Simulation summary

DFT (LDA) run on ordered Mg0.4Hg0.2Zn0.4Te (R3m), at 0.5 GPa finished: volume = 30.9 Å³/atom
PET-OMat-S (machine-learned potential) run on Co1 Ni1 Pt1 Sc3 (I4/mmm) finished: volume = 16.4 Å³/atom